Simulation summary

[r²SCAN] Fe4NiIr2 (space group C2/c): magnetization M = 0.00 Bohr magnetons per atom
[r2SCAN+U] MnOF (space group Imma): magnetization M = 0.00 Bohr magnetons per atom
[r²SCAN] TaNi5Pt6 (space group Cmmm): magnetization M = 0.39 Bohr magnetons per atom
[r²SCAN] BaSrAg₂In₂ (space group P-3m1): magnetization M = 0.00 Bohr magnetons per atom
[r2SCAN+rVV10] Cs₂NaNbI₆ (space group Fm-3m): magnetization M = 0.00 Bohr magnetons per atom
[r²SCAN] penroseite (nickel diselenide): magnetization M = 0.00 Bohr magnetons per atom
[r2SCAN+U] CeNiV₂O₈ (space group P-3m1): magnetization M = 0.17 Bohr magnetons per atom
[r2SCAN+rVV10] Ba₄BiSe₂ (space group I4₁/amd): magnetization M = 0.13 Bohr magnetons per atom
[r2SCAN+U] La₄Mn₆O₁₉ (space group I23): magnetization M = 0.55 Bohr magnetons per atom
[r²SCAN] Ti₈CoSb₂ (space group C2/m): magnetization M = 0.00 Bohr magnetons per atom
[r2SCAN+U] CoMnPtO6 (space group P-31c): magnetization M = 0.22 Bohr magnetons per atom
[r²SCAN] BaCa₂MgCu (space group P4/mmm): magnetization M = 0.11 Bohr magnetons per atom